{"compound": "ordered Ge0.5Si0.5S2", "space_group": "I-4", "method": "r²SCAN", "formation energy from the elements [eV atom⁻¹]": -0.57}